DFT results

Ag2Cu (P-3m1, #164), Li_Ag center (site 1 of 3), 1/24 substitution by HSE06 => density of states within about 0.4 eV of the Fermi level 0.232 states/eV per atom
Ba2Mg4Sn3Sb (P-4m2), neutral Sn interstitial, 40-atom cell by optB88-vdW (remark: doubtful) => density of states within about 0.4 eV of the Fermi level 0.238 states/eV per atom
Mg4N8Ta3Ti (R-3m, #166), neutral V_Ta center, 32-atom supercell by r2SCAN+SOC => density of states within about 0.4 eV of the Fermi level 0.181 states/eV per atom
CN2Zr3 (P-6m2, #187) by HSE06 => density of states within about 0.4 eV of the Fermi level 0.213 states/eV per atom
Ca5F2N4Nb (Amm2, #38), neutral Ca_i center, 36-atom supercell by SCAN+rVV10 => density of states within about 0.4 eV of the Fermi level 0.116 states/eV per atom
C5Hf2Nb2V (R3m, #160), W_V center, 1/4 substitution by SCAN+rVV10 => density of states within about 0.4 eV of the Fermi level 0.291 states/eV per atom
B3Pd7 (P63mc, #186), neutral V_B center, 40-atom supercell by r²SCAN => density of states within about 0.4 eV of the Fermi level 0.344 states/eV per atom
AlGeY (I4/mmm, #139), neutral Ge_Al center, 30-atom supercell by r2SCAN+rVV10 => density of states within about 0.4 eV of the Fermi level 0.386 states/eV per atom
Pd4Si3Y2Zn (P-4m2, #115), neutral V_Si center (5-fold site), 30-atom supercell by HSE06 => density of states within about 0.4 eV of the Fermi level 0.405 states/eV per atom
PdTe2Zr6 (P31m, #157), neutral V_Zr center (12-fold site), 27-atom supercell by HSE06 => density of states within about 0.4 eV of the Fermi level 0.563 states/eV per atom
C6Hf4MoNb (Amm2, #38) by AM05 => density of states within about 0.4 eV of the Fermi level 0.429 states/eV per atom
GaMg14Sn (P-6m2, #187), neutral V_Mg center (next to 1 Ga, 10 Mg and 1 Sn), 32-atom supercell by PBEsol => density of states within about 0.4 eV of the Fermi level 0.428 states/eV per atom
FeMn4Ni15 (P4/mmm, #123) by LDA => density of states within about 0.4 eV of the Fermi level 1.003 states/eV per atom, spin polarisation near the Fermi level -0.60 %, largest spin moment on one atom 3.350 μB
Se8Sn2TaZr (P2/m, #10) by HSE12 => density of states within about 0.4 eV of the Fermi level 0.156 states/eV per atom
FeMg8Pd8Pt11 (Cm, #8) by HISS => density of states within about 0.4 eV of the Fermi level 0.323 states/eV per atom, spin polarisation near the Fermi level -5.01 %, largest spin moment on one atom 3.601 μB
Fe3O4 (Fd-3m), W substituting for Fe (4-fold site), 1 in 12 by PBEsol => density of states within about 0.4 eV of the Fermi level 0.671 states/eV per atom, spin polarisation near the Fermi level -50.54 %, net spin moment of the cell 47.83 μB, largest spin moment on one atom 3.646 μB